Computed values

r2SCAN gives a neutral Os-on-Y antisite in YOs3B2 (P6/mmm) (36-atom cell, from the pure elements) a ΔEf of 3.45 eV. optB86b-vdW+U gives Ti substituting for V in Mg3V2O8 (R-3m) (1 in 4) a net spin magnetic moment per cell of 1.001 Bohr magnetons and a max. atomic spin moment ms of 0.171 Bohr magnetons. SevenNet-0 (machine-learned potential) predicts that Mn incorporated on the Mo sublattice in cubic MoNb3 (Fm-3m) (1 in 8) has a substitution energy E_sub of 0.67 eV. r2SCAN predicts that Li4Tl2Al2Se3S5 (P1) (remark: doubtful: it includes the strain energy of another functional's geometry) has a mixing energy relative to Li2TlAlSe4 and Li2TlAlS4 in the I-4 structure of 3.520 meV atom⁻¹. HSE06 gives cubic SnInSr2 (Fm-3m) a DOS within ~0.2 eV of EF of 0.600 states/eV per atom and an average band velocity magnitude at EF of 7.323 10⁵ m/s. r2SCAN gives a (11-20) slab of rhombohedral LaLuO2 (R-3m) (5.1 Å film) an average nearest-neighbor distance ⟨dNN⟩ of 2.320 Å, a height difference between the highest and lowest nuclei in the film of 3.705 Å and a shortest interatomic distance d_min of 2.207 Å. r2SCAN+D3(BJ) gives Hf2VTe6 (C2/m) a lattice parameter a of 17.80 Å, a length of lattice vector b of 3.853 Å, a c of 8.257 Å, a theoretical density of 7.257 g/cc, an average nearest-neighbor distance ⟨dNN⟩ of 2.814 Å and a conventional unit-cell parameter β of 108.6 degrees. HSE06 gives orthorhombic La2MgBaO5 (Immm) a computed band-gap energy of 4.08 eV. r2SCAN+D3(BJ)-ATM gives orthorhombic Ti3SiC (Pnma) a formation energy per atom of -0.93 eV/atom. OFR2 gives LiMgPdSn-type SnCoFeTi a magnetization M of 0.27 μB/atom. SevenNet-l3i5 (machine-learned potential) predicts that tetragonal Au4ScCa (P4/mmm) has a min. optical phonon freq. at Γ (imag. as negative) of 51.08 cm^-1. r2SCAN predicts that trigonal Sn2SrTe3 (P-3m1) has a formation energy per atom of -0.81 eV/atom. r2SCAN predicts that tetragonal Rh4MnLa2Ge3 (P-4m2) (remark: not the ground state) has a DOS within ~0.4 eV of EF of 0.550 states/eV per atom, a spin polarization ratio near the Fermi energy of -4.50 % and a max. atomic spin moment ms of 3.989 Bohr magnetons. r2SCAN gives a neutral vacant Ti site (site 1 of 3) in monoclinic Ti5O (C2/c) (36-atom cell) a mean outward NN displacement Δr around the defect of 0.050 Å and a max. displacement of host atoms of 0.080 Å. optPBE-vdW predicts that the (001) surface of LiScF4 (I41/a) (12.5 Å film) has a VBM depth below vacuum of 9.47 eV. r2SCAN gives Mg substituting for In in PdIn (Pm-3m) (1 in 16) a substitution energy E_sub of -0.74 eV. HISS gives orthorhombic Ga2NiLu (Cmcm) a computed band-gap energy of 0.00 eV. HSE06 gives NbMo3As6 (Cm) a computed band-gap energy of 0.00 eV. r2SCAN+SOC predicts that a (100) slab of tetragonal Ru3Nb (I4/mmm) (7.7 Å film) (remark: doubtful: it includes the strain energy of another functional's geometry) has a surface energy σ of 2.87 J m⁻². PBEsol gives the (001) surface of NiSbS (P213) (11.7 Å film) an electron work function of 4.70 eV. HSE06 predicts that the (110) surface of La3AuZn2 (P4/mmm) (7.9 Å film) has an electron work function of 3.08 eV. PBEsol gives trigonal Al2CuNiCo (P3m1) a DOS within ~0.4 eV of EF of 0.601 states/eV per atom. MACE-MPA-0 (machine-learned potential) gives monoclinic Sn2Ge4TeS5 (Pm) (remark: doubtful: it relaxed to a cell whose proportions differ from the given one's by over 8%) an incompressibility of 15 GPa. r2SCAN+D3(BJ) gives a (010) slab of orthorhombic CuSbSe (Pnma) (6.1 Å film) a computed band-gap energy of 0.63 eV. PBEsol gives As incorporated on the Sn sublattice in rock-salt SnSe (Fm-3m) (1 in 16) (remark: doubtful) a substitution energy E_sub of 1.38 eV. r2SCAN+D3(BJ) predicts that Zn substituting for Hf in 1T-HfS2 (P-3m1) (1 in 9) has a substitution energy E_sub of 6.26 eV. HSE06 predicts that Pd2AgZn (P4/mmm) has an incompressibility of 129 GPa. PBEsol+DMFT predicts that a (110) slab of cubic PtRuP (F-43m) (3.9 Å film) has a maximum long-time d-shell magnetic moment in the paramagnetic phase of 0.432 Bohr magnetons, an instantaneous d-shell moment (maximum over sites) of 1.568 Bohr magnetons and a mass enhancement m*/m of 1.362. PBEsol gives the (10-10) surface of Au6GeBi2 (P-3m1) (10.1 Å film) a computed band-gap energy of 0.00 eV. PET-OMat-S (machine-learned potential) gives Mn2AuN (R-3m) an incompressibility of 144 GPa. HSE06 predicts that a neutral P vacancy in HfCoP (Pnma) (24-atom cell, from the pure elements) has a ΔEf of 4.69 eV. HSE06 predicts that orthorhombic VTi2WO8 (Cmmm) (remark: not the ground state; doubtful: it includes the strain energy of another functional's geometry) has a formation energy per atom of -2.74 eV/atom.